DFT results

At the r²SCAN level, ε-InAu3 shows a second-order elastic constant C44 of 19.1 GPa, a second-order elastic constant C55 of 28.3 GPa and a second-order elastic constant C66 of 27.1 GPa.
According to r²SCAN, Hf4CoP [P4/mcc] has a N(EF) including spin-orbit coupling of 0.80 per eV per atom and a cohesive energy with SOC of 5.97 eV/atom.
According to r²SCAN, Ti6In2O [C2/m] has a NN Ti–O separation of 2.10 angstrom and a NN Ti–In separation of 2.92 angstrom.
At the r²SCAN+U level, CrAlGaF6 [No. 5] shows a mean atoms-in-molecules (AIM) charge on Ga of 0.94 e, a mean atoms-in-molecules (AIM) charge on Al of 2.63 e, a mean atoms-in-molecules (AIM) charge on Cr of 1.60 e and a mean atoms-in-molecules (AIM) charge on F of -0.86 e.